* RuInO4 (space group P2_1/c, monoclinic), under biaxial strain of +3% in the (001) plane, other dimensions fixed: PET-OMat-S (machine-learned potential) energy relative to the unstrained structure 22.81 meV/atom, average in-plane stress (tensile positive) 9.261 GPa
* Mg5ZnSe3Te3 (space group P3m1, trigonal), +0.75% biaxial strain parallel to (11-20): HLE17 theoretical band-gap energy 2.5 eV
* Cd3Hg3TeS3Se2 (space group Cm, monoclinic): Stillinger-Weber (force field) bulk modulus 56 GPa
* 2H-SnS2, [1-100], [11-20] shear strain component = +1.2%: r2SCAN0 theoretical band-gap energy 3.3 eV [experimental value: unstrained SnS2 (berndtite, P-3m1): band gap 2.1 eV]
* PrTeCl (space group P4/nmm, tetragonal): r2SCAN meta-GGA cell volume per atom 28 Å³/atom
* Ru3CuAl4 (space group P2/m, monoclinic): r2SCAN meta-GGA crystallographic density Dx 7.351 g/cm^3, avg. NN distance rNN 2.543 Å, cell length a 4.116 Å, lattice constant b 3.040 Å, cell length c 8.620 Å, lattice parameter β (conventional cell) 96.31 deg
* SrMg2Au2Sn2 (space group R-3m, rhombohedral): r2SCAN meta-GGA D(E) averaged from about 0.2 eV below to about 0.2 eV above EF 0.223 states/eV per atom
* Cd2Zn3Ga3 (space group R32, rhombohedral), +2% biaxial strain parallel to (0001): HSE06 hybrid DFT (remark: doubtful) D(E) averaged from about 0.2 eV below to about 0.2 eV above EF 0.252 states/eV per atom